First-principles data

Compound & Space group & Functional & Colour CIELAB (L*) & Colour CIELAB (a*) & Colour CIELAB (b*) & Colour CIELAB (C*) \\
\hline
cubic AlNi2Sc3 & Fd-3m, cubic & DFT-r2SCAN & 80 & 0.00 & 5 & 5 \\